First-principles data

Task: estimate the LAK result for Pb2SnTiO6 (lead tin titanium oxide) (P4mm, No. 99).
Answer: mean atomic volume 13.6 Å3/atom